DFT results

tetragonal CuIn3As2Se2 in P-4m2, No. 115
functional: SG4
B0: 59 GPa

trigonal InAl5P2As4 in P3m1, No. 156, under an applied pressure of 2 GPa
functional: DFT (PBEsol)
orientationally averaged effective hole mass (harmonic average): 0.274 mₑ

monoclinic Hf2TiSiO8 in P2/m, No. 10, under an applied pressure of 3 GPa
functional: r2SCAN meta-GGA
remark: doubtful
conduction-band effective mass: 1.38 mₑ

cubic LiLuNiPb in F-43m, No. 216, +1.5% biaxial strain parallel to (001)
functional: MS2
calculated band gap Eg: 0.32 eV

C10H2Cl2O2S2 in P21/c
functional: N12-SX
calculated band gap Eg: 1.53 eV

rhombohedral Y4Zn3Ga in R-3m, No. 166, under an applied pressure of 3 GPa
functional: r2SCAN meta-GGA
volume: 21.8 Å³/atom

tetragonal ScVSb in I4/mmm, No. 139
functional: HSE06 hybrid DFT
DOS within ~0.2 eV of EF: 0.629 states/eV per atom
shear modulus (VRH average): 58.55 GPa
Hill Young's modulus EH: 150.0 GPa
elastic stiffness coefficient c11: 154.9 GPa
elastic stiffness coefficient c12: 92.50 GPa
elastic stiffness coefficient c13: 86.56 GPa

tetragonal Na2MnSnSe4 in I-4, No. 82, +2.4% uniaxial strain parallel to [001]
functional: DFT (PBEsol)
volume: 28.4 Å³/atom

Y3ScGa2Se6 in Cm, +1.6% biaxial strain in the (100) plane
functional: r²SCAN+SOC
DOS within ~0.4 eV of EF: 0.465 states/eV per atom

monoclinic SrMgO4 in C2, No. 5
functional: r2SCAN meta-GGA
E_onset (α = 10 μm⁻¹): 4.071 eV
reflectance (589 nm): 8.853 %
refractive index n (λ = 589 nm): 1.847
extinction coefficient at 589 nm: 0.000
refractive index n (λ = 193 nm): 1.992
extinction coefficient at 193 nm: 0.136

PtPd2NiGe4 in Pm, +4.5% uniaxial strain along [001]
functional: r2SCAN meta-GGA
DOS within ~0.2 eV of EF: 0.325 states/eV per atom
energy relative to the unstrained structure: 11.42 meV atom⁻¹
uniaxial stress (+ tensile, − compressive): 5.122 GPa

tetragonal Cu2NiSn in P4/mmm, No. 123, -4.5% axial strain along [110] at fixed cross-section
functional: HSE06 hybrid DFT
remark: without LO-TO splitting
highest optical phonon frequency at Γ: 267 cm⁻¹

monoclinic NiAg5In4 in C2/m, No. 12
functional: r2SCAN meta-GGA
volume: 20.6 Å³/atom

monoclinic Ga3Al5As8 in Cm, No. 8, Cm ordered phase, 50% dissimilar pairs
functional: DFT (PBEsol)
volume: 22.8 Å³/atom

Co6PtNi in C2/m
functional: HSE06 hybrid DFT
calculated band gap Eg: 0.00 eV

trigonal Cd2SSe in P3m1, No. 156
functional: DFT (PBEsol)
volume: 26.5 Å³/atom

InAl4BP6 in Cm
functional: WC
calculated lowest direct band-gap energy E_dir: 0.757 eV

trigonal Ge5S4Se6 in P3m1, No. 156
functional: HSE06+D3(BJ)
calculated band gap Eg: 0.18 eV

monoclinic SrCaFeN2 in C2/m, No. 12, -2.25% uniaxial strain parallel to [100]
functional: PBEsol0
calculated band gap Eg: 2.81 eV

double perovskite Ba2LuBiO6
functional: HSE06 hybrid DFT
ρ: 8.075 g/cc
mean nearest-neighbour distance: 2.277 angstrom
unit-cell parameter a: 8.530 angstrom
d_min(Bi–any atom): 2.079 angstrom

Ag3HfF7 in Cm, -2.4% uniaxial strain along [100]
functional: DFT (PBEsol)
energy relative to the unstrained structure: 1.065 meV atom⁻¹
uniaxial stress (+ tensile, − compressive): -1.025 GPa

Cd3Y4Fe2 in P2/m, spins alternating (010) planes
functional: SCAN+rVV10
net magnetization: 0.00 μB/atom

double perovskite Ba2YSbO6, sheared by +4.5% between the [110] and [001] axes
functional: mBJ
remark: doubtful
conduction-band effective mass: 0.53 mₑ

monoclinic WSn3S5Se3 in Cm, No. 8
functional: SevenNet-0 (machine-learned potential)
lowest optical phonon frequency at Γ (imaginary shown as negative): 35.16 cm⁻¹

monoclinic Mg2WN3 in C2/c, No. 15
functional: HSE06 hybrid DFT
calculated band gap Eg: 0.00 eV

monoclinic Ni3PtCu4 in P2/m, No. 10
functional: DFT (PBEsol)
DOS within ~0.2 eV of EF: 0.925 states/eV per atom
spin polarization near the Fermi level: -8.11 %
max. atomic spin moment ms: 0.089 Bohr magnetons

CuCr2S4 in Fd-3m, started as I41/amd
functional: HSEsol
max. atomic spin moment ms: 3.030 Bohr magnetons

RbHg2ScTe4 in I222, +0.75% shear strain between [010] and [100]
functional: GLLB-SC
orientationally averaged effective hole mass (harmonic average): 1.351 mₑ

tetragonal CsLi2Cl3 in P-4m2, No. 115, in the unit cell of CsLi2Br3
functional: HSE06 hybrid DFT
calculated lowest direct band-gap energy E_dir: 6.118 eV
shear modulus (VRH average): 5.90 GPa
Hill Young's modulus EH: 14.49 GPa
elastic stiffness coefficient c11: 22.02 GPa
elastic stiffness coefficient c12: 0.15 GPa
elastic stiffness coefficient c13: 4.66 GPa

orthorhombic HfCuGa in Pnma, No. 62, in the unit cell of HfCuSi
functional: DFT (PBEsol)
DOS within ~0.4 eV of EF: 0.558 states/eV per atom

Ba6SbP5 in P31m
functional: HSE06 hybrid DFT
calculated band gap Eg: 1.20 eV

hexagonal NbW3S4Se4 in P-6m2, No. 187
functional: HSE06+D3(BJ)
DOS within ~0.4 eV of EF: 0.162 states/eV per atom